{"formula": "cubic O₃Y₂", "sg": "Ia-3, No. 206", "case": "pair made of nitrogen replacing oxygen and calcium replacing yttrium, charge +1, spin 1/2, on the Y site with 6 O at a mean 2.28 Å, about C1 symmetry, nucleus: Ca with 5 O at 2.27 to 2.33 Å and 1 N at 2.36 Å, part of the defect, 2.36 Å from the atom with the most spin", "xc": "DD-PBE0 on HSE06 geometries", "⁴³Ca quadrupolar coupling constant CQ [MHz]": -2.39, "Voronoi spin population of the atom [electrons]": 0.016}
{"formula": "wurtzite AlN", "case": "pair made of titanium replacing aluminum and calcium replacing aluminum, charge +1, spin 1/2, about C1 symmetry, nucleus: Ca with 5 N at 2.16 to 2.84 Å, part of the defect, 2.21 Å from the atom with the most spin", "xc": "HSE06 hybrid DFT", "⁴³Ca quadrupolar coupling constant CQ [MHz]": 3.25, "asymmetry parameter η": 0.84, "Voronoi spin population of the atom [electrons]": 0.048, "local s-channel spin population (PAW-sphere projection) [electrons]": 0.005, "integrated p spin density inside the atomic PAW sphere [electrons]": 0.014, "d contribution to the site's PAW-sphere spin magnetisation [electrons]": 0.032}
{"formula": "wurtzite GaN", "sg": "P63mc", "case": "Ca on Ga's site, charge +1, spin 1, about Cs symmetry, nucleus: Ca with 4 N at 2.19 to 2.26 Å, part of the defect, 2.26 Å from the atom with the most spin", "xc": "PBEsol on HSE06 geometries", "remark": "the sign means little, as η is near 1", "⁴³Ca quadrupolar coupling constant CQ [MHz]": -1.95}
{"formula": "α-Al2O3", "sg": "R-3c", "case": "Ca on Al's site next to Y on Al's site, charge 0, spin 1/2, about C1 symmetry, nucleus: Ca with 6 O at 2.04 to 2.47 Å, part of the defect, 2.47 Å from the atom with the most spin", "xc": "DD-PBE0 on HSE06 geometries", "⁴³Ca quadrupolar coupling constant CQ [MHz]": -6.12, "Voronoi spin population of the atom [electrons]": -0.002}